DFT results

Formula & Symmetry & Functional & Shear modulus [GPa] & Tensile modulus [GPa] \\
\hline
lead palladium oxide (PbPdO2) & Imma & r²SCAN+rVV10 & 20 & 56 \\
SiN2H2 & I-42d & r²SCAN & 36 & 86 \\
MgMnO2(OH)2 & P21/c & r²SCAN+rVV10 & 113 & 278 \\
Sc3Ta2N6 & C2/m & r²SCAN & 155.5 & 378 \\
Be2AlB2 & R-3m & r²SCAN & 59 & 156 \\
NaNi3O6 & C2/m & r²SCAN+rVV10 & 46 & 116 \\
Ti2BS & P-3m1 & GGA-PBE & 71 & 182 \\
CaNi2Si & P63/mmc & r²SCAN & 43 & 112 \\
V3Be & Pm-3n & r²SCAN & 74 & 193 \\
YAH (yttrium orthoaluminate) & - & GGA-PBE & 83 & 215 \\
EuCuP & P63/mmc & r²SCAN & 57 & 137 \\
Li2OsSi3 & P63/mmc & r²SCAN & 68 & 171 \\
MnO2 & Pa-3 & r²SCAN & 165 & 412 \\
RbI3 & Pnma & r²SCAN+rVV10 & 5 & 14 \\
Be3CO2N2 & P-4m2 & GGA-PBE & 213 & 501 \\
CsAlTi2O6 & P-1 & r²SCAN+rVV10 & 36 & 95 \\
Na3ScCl6 & P21/c & r²SCAN & 12.5 & 32 \\
OsSiSe & P21/c & r²SCAN & 121 & 292 \\
SrY2Al2O7 & I4/mmm & r²SCAN & 119.1 & 295 \\
layered perovskite K2SrTa2O7 & - & r²SCAN & 61 & 155 \\
NbB3 & P6/mmm & r²SCAN & 196 & 464 \\
MgAlV3N5 & P3m1 & r²SCAN & 221 & 528 \\
LiAgB2O4 & P1 & r²SCAN+rVV10 & 29 & 75 \\
CeCd2F8 & I-42m & r²SCAN & 26 & 72 \\